First-principles data

crystal, space group, method, result, observed
Ti2Nb3C, P-1, r²SCAN, density ρ 6.85 g cm⁻³; energy above the convex hull of competing phases 31 meV per atom; cohesion energy 6.39 eV/atom; N(EF) 0.93 per eV per atom, -
Cu2NiWS6, P2/c, r²SCAN+rVV10, density ρ 5.58 g cm⁻³; energy above the convex hull of competing phases 181 meV per atom; cohesion energy 4.35 eV/atom; N(EF) 0.41 per eV per atom, -
V3MnB8, P6/mmm, r²SCAN, density ρ 5.20 g cm⁻³; energy above the convex hull of competing phases 35 meV per atom; cohesion energy 6.20 eV/atom; N(EF) 0.35 per eV per atom, -
V2MoO5, C2/c, r²SCAN+U, density ρ 5.26 g cm⁻³; energy above the convex hull of competing phases 27 meV per atom, -
Ti4CrC3, Pbcm, r²SCAN, density ρ 4.77 g cm⁻³; cohesion energy 6.35 eV/atom; N(EF) 0.391 per eV per atom, -
ZnMnO2, I-42d, r²SCAN, density ρ 5.13 g cm⁻³; energy above the convex hull of competing phases 19 meV per atom; cohesion energy 4.35 eV/atom, -
Ag2CuSbO4, Cmmm, r²SCAN+rVV10, density ρ 6.85 g cm⁻³; energy above the convex hull of competing phases 172 meV per atom; cohesion energy 3.86 eV/atom; N(EF) 0.13 per eV per atom, -
Hf2CO2, P-3m1, r²SCAN+rVV10, density ρ 11.50 g cm⁻³; energy above the convex hull of competing phases 161 meV per atom; cohesion energy 7.96 eV/atom, -
Te2S3, P1, r²SCAN+rVV10, density ρ 3.92 g cm⁻³; energy above the convex hull of competing phases 24 meV per atom; cohesion energy 2.82 eV/atom, -
Hf5NbC6, C2/m, r²SCAN, density ρ 11.95 g cm⁻³; energy above the convex hull of competing phases -4 meV per atom; cohesion energy 8.02 eV/atom; N(EF) 0.16 per eV per atom, -
KCu2Cl4F, P-1, r²SCAN, density ρ 3.16 g cm⁻³; energy above the convex hull of competing phases 28 meV per atom; cohesion energy 3.16 eV/atom, -
Bi4Ni6O19, I23, r²SCAN, density ρ 8.00 g cm⁻³; cohesion energy 4.12 eV/atom; N(EF) 0.364 per eV per atom, -
LaGaWO6, P21/c, r²SCAN, density ρ 6.97 g cm⁻³; energy above the convex hull of competing phases 48 meV per atom; cohesion energy 6.26 eV/atom, -
Cu2Mo2O5, P-1, r²SCAN, density ρ 6.13 g cm⁻³; energy above the convex hull of competing phases 114 meV per atom; cohesion energy 5.22 eV/atom; N(EF) 0.29 per eV per atom, -
Mn3As, P4/nmm, r²SCAN+rVV10, density ρ 6.58 g cm⁻³; cohesion energy 3.65 eV/atom; N(EF) 0.497 per eV per atom, -
BaFeTe3, Aea2, r²SCAN, density ρ 5.71 g cm⁻³; energy above the convex hull of competing phases 71 meV per atom; cohesion energy 3.54 eV/atom, -
MnCu4C2S2, P1, r²SCAN+rVV10, density ρ 5.11 g cm⁻³; energy above the convex hull of competing phases 64 meV per atom; cohesion energy 4.87 eV/atom; N(EF) 0.26 per eV per atom, -
NbO2, P21/c, r²SCAN, density ρ 5.90 g cm⁻³; energy above the convex hull of competing phases -22 meV per atom; cohesion energy 6.83 eV/atom, "NbO2 (I41/a): density 5.9 g/cm³ (X-ray); NbO2 (tetragonal, I41/a): cohesive energy 6.9272 eV per atom (0 K)"
AlCr2TiN4, R-3m, r²SCAN, density ρ 5.45 g cm⁻³; energy above the convex hull of competing phases 84 meV per atom; cohesion energy 5.54 eV/atom; N(EF) 0.09 per eV per atom, -
Zn2Ti2O5, C2/m, r²SCAN+U, density ρ 4.20 g cm⁻³; energy above the convex hull of competing phases 100 meV per atom, -
V4PoTe3, Pmm2, r²SCAN+rVV10, density ρ 7.09 g cm⁻³; energy above the convex hull of competing phases 3 meV per atom; cohesion energy 4.24 eV/atom, -
BaY3InSi2, I4mm, r²SCAN, density ρ 4.44 g cm⁻³; energy above the convex hull of competing phases 182 meV per atom; cohesion energy 4.29 eV/atom; N(EF) 0.33 per eV per atom, -
BaAu2NbS4, P-1, r²SCAN, density ρ 6.30 g cm⁻³; energy above the convex hull of competing phases 54 meV per atom; cohesion energy 4.49 eV/atom, -
Ce2Co12P7, P-6, r²SCAN, density ρ 7.88 g cm⁻³; energy above the convex hull of competing phases 2 meV per atom; cohesion energy 4.91 eV/atom; N(EF) 0.43 per eV per atom, -
ScMoSbO6, P21, r²SCAN+rVV10, density ρ 5.76 g cm⁻³; energy above the convex hull of competing phases 4 meV per atom; cohesion energy 5.81 eV/atom; N(EF) 0.07 per eV per atom, -
Bi2InTe3, P3m1, r²SCAN+rVV10, density ρ 7.32 g cm⁻³; energy above the convex hull of competing phases 18 meV per atom; cohesion energy 2.82 eV/atom; N(EF) 0.20 per eV per atom, -
Ag11Mg11Fe3AlO3F39, R3, r²SCAN, density ρ 4.94 g cm⁻³; energy above the convex hull of competing phases 32 meV per atom; cohesion energy 4.35 eV/atom, -
Cu2HgBeO5, P-4m2, r²SCAN+rVV10, density ρ 6.82 g cm⁻³; energy above the convex hull of competing phases 196 meV per atom; cohesion energy 3.97 eV/atom, -
Nb2FeC, P63/mmc, r²SCAN, density ρ 7.55 g cm⁻³; energy above the convex hull of competing phases 250 meV per atom; cohesion energy 6.48 eV/atom; N(EF) 0.55 per eV per atom, -
CuNiCoFeO4, P4/nmm, r²SCAN+U, density ρ 6.49 g cm⁻³; energy above the convex hull of competing phases 146 meV per atom; N(EF) 0.47 per eV per atom, -
GeSb2O7, Pnma, r²SCAN+rVV10, density ρ 6.05 g cm⁻³; energy above the convex hull of competing phases 48 meV per atom; cohesion energy 4.53 eV/atom, -
TiVGe, P-62m, revTPSS, density ρ 6.41 g cm⁻³; N(EF) 0.98 per eV per atom, -